Simulation summary

compound & space group & system & functional & result \\
\hline
AuPd3In4 & P3m1 & - & DFT (LDA) & N(E) within ~0.2 eV of E$_F$ 0.369 states/eV per atom \\
NiSbSe$_4$ & P2/m & (001) in-plane biaxial strain of +0.75% & DFT-PBEsol & N(E) within ~0.2 eV of E$_F$ 0.475 states/eV per atom; energy difference ΔE with respect to the unstrained lattice 0.469 meV/atom; average in-plane normal stress (+ tensile, − compressive) 0.602 GPa \\
LiCaSn$_2$ & F-43m & - & RPBE & N(E) within ~0.2 eV of E$_F$ 0.476 states/eV per atom; avg. Fermi velocity v$_F$ 5.751 10⁵ m/s; C$_{11}$ 22.84 GPa; C$_{12}$ 36.51 GPa; C$_{44}$ 11.66 GPa \\
PdNi$_3$Ge$_2$Si$_2$ & Pm & uniaxial strain ε = -1% along [100] & DFT-PBE & N(E) within ~0.2 eV of E$_F$ 0.301 states/eV per atom; energy difference ΔE with respect to the unstrained lattice 0.762 meV/atom; uniaxial stress σ (positive in tension) -1.685 GPa \\
La2RuAlO6 & P4/mmm & - & DFT-r2SCAN & N(E) within ~0.2 eV of E$_F$ 0.256 states/eV per atom \\
PbZnBiCl & P-6m2 & - & rev-vdW-DF2 & N(E) within ~0.2 eV of E$_F$ 0.272 states/eV per atom \\
MoFeIn & I4mm & lattice fixed to that of MoFeAl & RPBE & N(E) within ~0.2 eV of E$_F$ 0.834 states/eV per atom; avg. Fermi velocity v$_F$ 2.906 10⁵ m/s; spin polarisation in the vicinity of the Fermi level 22.42 %; maximum site-projected spin moment 1.026 μ_B \\
ruthenium monosilicide (RuSi) & P6$_3$/mmc & - & DFT-PBEsol & N(E) within ~0.2 eV of E$_F$ 0.544 states/eV per atom; avg. Fermi velocity v$_F$ 2.382 10⁵ m/s \\
MnFeCo3Ni3 & P-4m2 & +2% biaxial strain in the (001) plane & DFT-PBE & N(E) within ~0.2 eV of E$_F$ 1.077 states/eV per atom; spin polarisation in the vicinity of the Fermi level -25.36 %; maximum site-projected spin moment 2.976 μ_B; energy difference ΔE with respect to the unstrained lattice 4.726 meV/atom; average in-plane normal stress (+ tensile, − compressive) 3.156 GPa \\
CsCl-type rhodium aluminide & - & - & DFT-PBE & N(E) within ~0.2 eV of E$_F$ 0.278 states/eV per atom; avg. Fermi velocity v$_F$ 5.038 10⁵ m/s; polycrystalline shear modulus in the Voigt-Reuss-Hill approximation 91.18 GPa; VRH Young's modulus 236.8 GPa; C$_{11}$ 289.3 GPa; C$_{12}$ 148.9 GPa \\
TaW$_7$ & C2/m & (001) in-plane biaxial strain of -1.5% & DFT-PBE & N(E) within ~0.2 eV of E$_F$ 0.387 states/eV per atom; energy difference ΔE with respect to the unstrained lattice 11.60 meV/atom; average in-plane normal stress (+ tensile, − compressive) -7.616 GPa \\
Ge$_2$Ga$_2$S$_5$ & P-3m1 & - & MS2 & N(E) within ~0.2 eV of E$_F$ 0.074 states/eV per atom \\